{"compound": "bcc Fe", "space_group": "Im-3m", "system": "(001) facet, slab thickness = 7.1 Å", "method": "LDA", "work function [eV]": 4.28, "expt.": "work function 4.4 eV ((001) face, approximate value)"}
{"compound": "Pb3S2Se", "space_group": "C2/m", "system": "(100) facet, slab thickness = 6.4 Å", "method": "PBEsol", "remark": "doubtful", "work function [eV]": 4.27}
{"compound": "GeIn2Te4", "space_group": "R-3m", "system": "ultrathin sheet, 2-layer slab", "method": "rev-vdW-DF2", "work function [eV]": 5.34}
{"compound": "LiSbSe2", "space_group": "P4/nmm", "system": "ultrathin sheet, 1L", "method": "r2SCAN+D3(BJ)", "remark": "doubtful", "work function [eV]": 4.49}
{"compound": "LuNiZnIn", "space_group": "F-43m", "system": "(110) surface, 9.1 Å film", "method": "PBE", "work function [eV]": 4.00}
{"compound": "Au3Bi", "space_group": "Pmmn", "system": "(100) facet, slab thickness = 11.6 Å", "method": "PBE+D4", "work function [eV]": 4.74}
{"compound": "Si3C", "space_group": "Imm2", "system": "(110) facet, slab thickness = 9.7 Å", "method": "PBEsol", "work function [eV]": 4.60}
{"compound": "CoFe", "system": "thin film exposing the (110) face, thickness ~8 Å, Ti replacing the outermost Fe atoms", "method": "r²SCAN", "remark": "doubtful", "work function [eV]": 4.28}
{"compound": "Fe2SSe", "space_group": "P4mm", "system": "ultrathin sheet, 3-layer slab", "method": "r²SCAN", "remark": "doubtful", "work function [eV]": 4.45}
{"compound": "Au3In", "space_group": "Pmmn", "system": "(100) surface, 9.4 Å film", "method": "PBE+D3(BJ)", "work function [eV]": 4.70}
{"compound": "face-centered tetragonal In", "system": "(001) facet, slab thickness = 18.3 Å", "method": "PW91", "work function [eV]": 3.96, "expt.": "In (tetragonal, I4/mmm): work function 4.12 eV"}
{"compound": "Nb2AsP", "space_group": "Imm2", "system": "(010) facet, slab thickness = 8.5 Å", "method": "r²SCAN", "work function [eV]": 4.62}
{"compound": "rock-salt InN", "space_group": "Fm-3m", "system": "(001) surface, 13.9 Å film", "method": "revPBE", "remark": "doubtful", "work function [eV]": 4.06}
{"compound": "fluorite-type CoSi2", "system": "(111) facet, slab thickness = 15.3 Å", "method": "PBEsol", "work function [eV]": 5.14, "expt.": "CoSi2 (Fm-3m): work function 4.4 eV"}
{"compound": "TaNbC", "space_group": "P3m1", "system": "(11-20) facet, slab thickness = 4.7 Å", "method": "PBE", "work function [eV]": 3.07}
{"compound": "CdO", "space_group": "Fm-3m", "system": "(001) facet, slab thickness = 7.0 Å", "method": "LDA", "remark": "doubtful", "work function [eV]": 5.21}
{"compound": "Ni2PAs", "space_group": "P-6m2", "system": "(11-20) facet, slab thickness = 8.7 Å", "method": "LDA", "work function [eV]": 5.13}
{"compound": "Al", "system": "thin film exposing the (11-20) face, thickness ~10 Å, W replacing the outermost Al atoms", "method": "PBE", "work function [eV]": 4.60}
{"compound": "TiPtSi", "space_group": "Pnma", "system": "(001) facet, slab thickness = 3.7 Å", "method": "PBE", "work function [eV]": 3.87}
{"compound": "Ti2SnN3Br", "space_group": "P4/mmm", "system": "(110) facet, slab thickness = 6.5 Å", "method": "PBEsol", "work function [eV]": 4.93}
{"compound": "C11b NbSi2", "system": "(001) facet, slab thickness = 4.1 Å", "method": "PBEsol", "work function [eV]": 4.49, "expt.": "NbSi2 (P6222): work function 4.2 eV"}
{"compound": "C", "space_group": "R-3m", "system": "ultrathin sheet, 5-layer slab", "method": "vdW-DF-cx", "work function [eV]": 4.48, "expt.": "C (graphene): work function 4.92 eV (monolayer, single layer, CVD-grown, wet-transferred, KPFM)"}
{"compound": "GeSb2Te4", "space_group": "R3m", "system": "ultrathin sheet, 2-layer slab", "method": "rev-vdW-DF2", "remark": "doubtful", "work function [eV]": 4.40}
{"compound": "TiVO4", "space_group": "P-421m", "system": "(100) facet, slab thickness = 4.6 Å", "method": "r²SCAN", "work function [eV]": 5.49}
{"compound": "CoNiGeSi", "space_group": "Pmn21", "system": "(010) facet, slab thickness = 5.3 Å", "method": "PBEsol", "work function [eV]": 4.81}
{"compound": "NbW", "space_group": "Cmmm", "system": "(100) facet, slab thickness = 11.2 Å", "method": "PBE", "work function [eV]": 3.91}
{"compound": "Zr2CS MAX phase", "system": "(11-20) facet, slab thickness = 5.1 Å", "method": "LDA", "work function [eV]": 3.79}
{"compound": "TiMoN2", "space_group": "P-3m1", "system": "(10-10) facet, slab thickness = 9.8 Å", "method": "revPBE", "work function [eV]": 3.99}
{"compound": "Al2Ni", "space_group": "P-3m1", "system": "(11-20) surface, 9.7 Å film", "method": "PBEsol", "work function [eV]": 4.38}
{"compound": "Cs2TiPCl", "space_group": "P-6m2", "system": "(11-20) facet, slab thickness = 8.5 Å", "method": "WC", "work function [eV]": 1.94}
{"compound": "ZrTiSi2", "space_group": "Pmn21", "system": "(100) surface, 9.3 Å film", "method": "PBE", "work function [eV]": 3.67}
{"compound": "W3MoSi8", "space_group": "Immm", "system": "(010) facet, slab thickness = 11.7 Å", "method": "PBEsol", "work function [eV]": 4.52}